Within DD-r2SCAN, cobalt substituting for titanium (Co_{Ti}) in anatase TiO2 (I4_1/amd, tetragonal) (net spin 3 μB at charge +2 and 2 μB at charge +1, in a metastable form at charge +1) (remark: the same atoms are lower as another defect; the spin is unsure) is found to have a configuration coordinate displacement ΔQ for the +2/+1 transition of 1.58 amu^½ Å and a max. atomic displacement, +2/+1 of 0.09 Å.

A calcium–beryllium defect pair (Ca_{Ga}–Be_{Ga}) in wurtzite GaN (P6_3mc, hexagonal) (net spin 0 μB at charge 0 and 1 μB at charge -1) was studied in DFT-r2SCAN, where its configuration coordinate displacement ΔQ for the 0/-1 transition equals 4.82 amu^½ Å and its max. atomic displacement, 0/-1 equals 0.73 Å.

A vacancy–gallium defect pair (V_{N}–Ga_{Al}) in wurtzite AlN (net spin 1 μB at charge +2 and 0 μB at charge +1) was studied in DD-r2SCAN, where its configuration coordinate displacement ΔQ for the +2/+1 transition equals 3.15 amu^½ Å and its max. atomic displacement, +2/+1 equals 0.41 Å.

A hydrogen–carbon defect pair (H_{i}–C_{O}) in α-Al2O3 (R-3c, rhombohedral) (net spin 0 μB at charge +1 and 1 μB at charge 0) was studied in HISS, where its configuration coordinate displacement ΔQ for the +1/0 transition equals 3.77 amu^½ Å and its max. atomic displacement, +1/0 equals 0.69 Å.